Q: What does ωB97X-D3(BJ) give for the transition state of the gas-phase protolysis WClF5 + HCl → WCl2F4 + HF (singlet path)?
A: The W···F separation in the bond undergoing cleavage is 2.08 angstrom, the MBO of the breaking W–F bond is 0.57, the H···Cl separation in the bond undergoing cleavage is 1.46 angstrom, the MBO of the breaking H–Cl bond is 0.61, the length of the forming W–Cl bond is 2.67 angstrom and the BO_Mayer(W–Cl) of the forming bond is 0.52.

Q: What does ωB97X-D3(BJ) give for the WF$_6$ + Si(NH$_2$)(OSiH$_3$)$_3$ → W(NH$_2$)F$_5$ + SiF(OSiH$_3$)$_3$ transition state (gas phase) (singlet path, step 1 of 2; second reactant: a molecular model of an amino group on oxide; surface modeled: silicon oxynitride)?
A: The interatomic distance R(W-F) for the bond cleaved during the reaction is 2.09 angstrom, the Mayer bond order for the tungsten–fluorine bond that undergoes cleavage in the reaction is 0.48, the interatomic distance R(Si-N) for the bond cleaved during the reaction is 1.89 angstrom, the Mayer bond order for the silicon–nitrogen bond that undergoes cleavage in the reaction is 0.86, the W–N distance (bond formed in the reaction) is 2.14 angstrom and the W-N MBO (bond formed on reaction) is 0.74.

Task: estimate the ωB97X-V result for an intermediate species in the vapor-phase ligand exchange of WO(CH$_3$)$_3$F with Al(CH$_3$)$_3$ producing WO(CH$_3$)$_4$ and Al(CH$_3$)$_2$F (spin singlet, original and newly formed bonds coexisting).
Answer: interatomic distance R(W-F) for the bond cleaved during the reaction 2.21 angstrom, Mayer bond order for the tungsten–fluorine bond that undergoes cleavage in the reaction 0.32, interatomic distance R(Al-C) for the bond cleaved during the reaction 2.12 angstrom, Mayer bond order for the aluminum–carbon bond that undergoes cleavage in the reaction 0.59, W–C distance (bond formed in the reaction) 2.47 angstrom and W-C MBO (bond formed on reaction) 0.56